Simulation summary

Q: What does LAK on r²SCAN geometries give for an O vacancy holding two H (charge +1; as H2; the missing O was bonded to 2 Ga and 2 Zn; nearest metals Ga at 2.2 Å, Ga at 2.3 Å, Zn at 2.3 Å, Zn at 2.4 Å and Zn at 3.4 Å) in amorphous Ga-Zn-O with Ga:Zn = 2:1 (remark: not checked against measurements; a learned potential made the glass; this form is never the stable one in HSE06)?
A: The rms EPR linewidth ΔB_rms (whole pattern, In, Ga and H hyperfine structure) is 50.7 mT, the standard deviation of the full EPR spectrum due to In, Ga and H hyperfine splittings excluding the largest-contributing nucleus is 5.7 mT and the fractional spin participation ratio in a supercell of approximately 170 atoms is 0.056.

Q: What does LAK on r²SCAN geometries give for an O vacancy with one H 3.0 Å away (charge 0; as H on metal; the missing O was bonded to 3 Ga; the metals nearest to the vacant site are Ga at 1.6 Å, Ga at 1.8 Å, Ga at 2.2 Å, Ga at 3.5 Å and Ga at 3.5 Å) in amorphous In-Ga-O with In:Ga = 1:5 (remark: not checked against measurements; a learned potential made the glass; this form is never the stable one in HSE06)?
A: The rms EPR linewidth ΔB_rms (whole pattern, In, Ga and H hyperfine structure) is 84.9 mT, the standard deviation of the full EPR spectrum due to In, Ga and H hyperfine splittings excluding the largest-contributing nucleus is 15.1 mT and the fractional spin participation ratio in a supercell of approximately 180 atoms is 0.034.

Task: estimate the HSE06 on r²SCAN geometries result for an O vacancy holding one H (charge 0; as H on metal; the missing O was bonded to 3 In and 1 Zn; nearest metals Zn at 1.8 Å, In at 2.2 Å, In at 2.4 Å, In at 2.6 Å and Zn at 3.0 Å) in amorphous InGaZnO4 (remark: not checked against measurements; a learned potential made the glass; it may ionize in a larger cell; this form is never the stable one in HSE06).
Answer: rms EPR linewidth ΔB_rms (whole pattern, In, Ga and H hyperfine structure) 109.4 mT, standard deviation of the full EPR spectrum due to In, Ga and H hyperfine splittings excluding the largest-contributing nucleus 22.0 mT and fractional spin participation ratio in a supercell of approximately 170 atoms 0.029